First-principles data

rev-vdW-DF2//r2SCAN+rVV10 predicts that MoOCl4 adsorbed on a full inhibitor layer of trimethoxy(propyl)silane (bound by Si(nPr)(OMe)3 → SiC5H13O2* + CH2O* + ½ H2; 2.0 per nm²), less one molecule per cell, on bare Mo(110) (1.54 nm² cell) (remark: not checked against measurements; its electronic state is in doubt) has a molecular adsorption energy, E(surface + molecule) − E(surface) − E(molecule) of -6.19 eV. ωB97M-V/SMD//B3LYP-D4 predicts that the aqueous cleavage of the Si-C bond of SiF3-CH2SiH3 (a cluster model of SiC or SiCO) by HF (3 further explicit waters, etchant at 1 mol/L, associative path) (remark: this method missed its lab check) has a G<sub>rel</sub> of the reactant complex (RC) at 25 °C, with the infinitely separated reactants set to zero of 30.2 kJ/mol, a ΔG‡(TS1) vs. separated reactants (Si–F formation + H transfer, 25 °C) of 39.2 kJ/mol, a G<sub>rel</sub> of the intermediate (adduct, 25 °C, separated reactants as reference) of 14.2 kJ/mol, a Gibbs energy of the second transition state relative to the separated reactants (Si-O forms, Si-C breaks and 2 H transfers, 25 °C) of 141.4 kJ/mol and a free energy of the product complex with respect to the isolated reactants at 25 °C of -64.4 kJ/mol. ωB97M-V//ωB97X-D3(BJ) predicts that the gas-phase dissociation of the weakly bound complex S(O)H<sub>2</sub>⁻ into H<sub>2</sub>S and O⁻ (remark: not checked against measurements) has a ΔE of dissociation at 0 K of 2.09 eV. HSE06 hybrid DFT predicts that wurtzite AlN with Er on 33.3% of the cation sites (stress-free, one quasi-random Al32Er16N48 cell) has a longitudinal acoustic velocity along c (open circuit) of 6.74 km/s. CCSD(T)//ωB97X-D3(BJ) predicts that the gas-phase silylation NbF5 + SiH2Cl2 → Nb(SiHCl2)F4 + HF (remark: not checked against measurements; its basis overbinds saddles with such heavy atoms, so the barrier is probably too low) has a ΔH‡(298 K) relative to separated reactants on the singlet surface of 170.1 kJ/mol. CCSD(T)//ωB97X-D3(BJ) predicts that the gas-phase dissociation GaH2(OtBu) → GaH2 + OtBu (remark: not checked against measurements) has a bond dissociation energy (BDE) at 0 K of 4.23 eV. scalar-relativistic r2SCAN predicts that a free pair of neutral phosphorus and molybdenum atoms (energies in the center-of-mass system, collision at zero impact parameter, lowest state found) (remark: not checked against measurements) has an internuclear separation at closest approach for E = 1000 eV of 0.529 Å and an internuclear separation at closest approach for E = 3000 eV of 0.3581 Å. r2SCAN+rVV10 predicts that the reaction MoO2Cl2 → MoO2Cl* + Cl* at a full inhibitor layer of 3-hexyne (bound by hexyne + H* → C6H11*; 2.5 per nm²) on a-HfO<sub>2</sub> with an OH site density of 6.7 sites/nm² (1.19 nm² surface unit cell) (remark: not checked against measurements; one patch of a glass that a learned potential made) has a reaction energy from the separated reactants to the adsorbed products of -0.87 eV.